Calculated properties

Q: What does r²SCAN-D4//PBE0-D3(BJ) give for the gas-phase reaction TaO(OiPr)3 → TaO(OH)(OiPr)2 + propene (remark: not checked against measurements)?
A: The enthalpy of reaction at 298 K is 75.7 kJ mol⁻¹.

Q: What does r²SCAN+rVV10 give for the Al(111) surface carrying 4.8 adsorbed fluorine atoms per nm², with no termination before adsorption (cell area 0.83 nm²) (remark: a rebuilt layer, which a real surface needn't reach; from a provisional projection)?
A: The mean fluorine–aluminum ICOHP for added fluorine that is 2-fold coordinated by aluminum and sits over 0.6 Å below at least one of those atoms is -4.50 eV and the average F-Al bond order (ICOBI) for added F bonded to 2 Al (at least one of them more than 0.6 Å above the F) is 0.35.

Q: What does ωB97M-V without VV10//ωB97X-D3(BJ) give for gaseous GeF(OH)3 (name: fluorotrihydroxygermane) (remark: not checked against measurements)?
A: The static isotropic electronic polarizability α_iso is 6.02 Å^3.

Task: estimate the rev-vdW-DF2//r²SCAN+rVV10 result for the etch step (*Si)SiCl3 + H(g) → *Si• + SiHCl3(g) (H• breaking the last Si-Si back bond) on Si(111), with one H on each top Si atom (1.15 nm² cell) (remark: not checked against measurements).
Answer: ΔE_rxn (separated reactants → separated products) -0.92 eV, ΔE_rxn (separated reactants → adsorbed products, before desorption) -1.24 eV and desorption energy of the product molecule 0.31 eV